With r²SCAN ΔSCF on r²SCAN+rVV10 geometries, we obtain for a surface Zn atom (bonded to 3 O, and to O of the adsorbate; 1.2 Å below the adsorbate-free surface's top heavy atom; one of 2 alike) beside reacted acetic acid (split into C2H3O2 (on Zn) and H (on F)) on fluorinated wurtzite ZnO(0001), with 5.6 bridging F per nm² (at a coverage of 0.92/nm²) (remark: its lab check passed, but had no case like this; the slab has an unscreened polarization field; other products may be lower) a final-state component of the Zn 2p3/2 CLS (referenced to the substrate line) of 0.39 eV.
With ωB97M(2) with measured sublimation enthalpies and rev-vdW-DF2's formation energy of the solid, we obtain for the reaction Ni(iPr-dad)2(g) + SiCl4(g) + 8 H2(g) → NiSi(s) + 4 CH3CHCH2(g) + 2 C2H4(g) + 4 HCl(g) + 4 NH3(g) (iPr-dad: 1,4-diisopropyl-1,4-diazabutadiene) (remark: the same calculation in ωB97M-V missed its lab check) an enthalpy of reaction at 298 K of 2.00 eV.
Calculations on the Ge-Ti pair (Ge_Al–Ti_Al) in wurtzite AlN (charge-state-specific ground-state geometry) with DD-r²SCAN (remark: its two charges lie on unlike sites or axes; not checked against measurements) yield an ε(+/-) − Ev of 5.00 eV, a dε(+1/-1)/dP, referenced to the VBM of 19 meV/GPa and a pressure derivative of the (+1/-1) level depth below the conduction-band minimum of 24 meV/GPa.
Calculations on an ordered monolayer of the alkyne C8H6 (R-C≡CH → RCC* + ½ H2, R = phenyl) on bare Ni(111) with optB88-vdW on rev-vdW-DF2 geometries (remark: this kind of calculation missed its lab check) yield a surface coverage that minimizes the energy per molecule (out of 3.21, 3.85 and 4.81) of 3.85 molecules/nm².
Calculations on the product complex of the gas-phase silylation MnCp2 + SiH4 → Mn(SiH3)Cp + CpH (sextet) with ωB97M-V//ωB97X-D3(BJ) (remark: not checked against measurements; a ground state's spin is unsure) yield a relative enthalpy ΔH at 298 K (isolated reactants taken as zero) of 73.7 kJ/mol.
Calculations on gaseous CoI(CO)3 (name: tricarbonyliodocobalt) with binary-encounter-Bethe (BEB) theory on Hartree-Fock orbitals with an ωB97M-V threshold (remark: not checked against measurements; its ionization threshold is unsure; a ground state's spin is unsure) yield a total ionisation cross section σ_ion for 10 eV electrons of 1.10 Å², a total ionisation cross section σ_ion for 12 eV electrons of 2.57 Å², a total ionisation cross section σ_ion for 15 eV electrons of 4.46 Å², a total ionisation cross section σ_ion for 20 eV electrons of 6.98 Å² and a total ionisation cross section σ_ion for 30 eV electrons of 11.2 Å².
With PBEsol on HSE06 geometries, we obtain for the Ge-vacancy pair (Ge_Ga–V_N) in wurtzite GaN (charge +1, spin 1/2, about C3v symmetry, nucleus: Ga with 3 N at 1.94 Å, 3.19 Å from the atom with the most spin, mean of 3 alike) (remark: the isotropic part lacks core polarization) a ⁶⁹Ga isotropic hyperfine coupling of 289 MHz and a ⁶⁹Ga anisotropic hyperfine parameter b (A∥ = a + 2b) of 15.2 MHz.
Calculations on randomly placed Ta atoms on Al sites in NiAl [Pm-3m] (6.1 per 100 lattice sites, or 12% of the Al sites, begun with parallel moments) with LDA on PBEsol geometries yield a site-averaged absolute magnetic moment of 0.00 Bohr magnetons and a max. abs. site magnetic moment of 0.00 Bohr magnetons.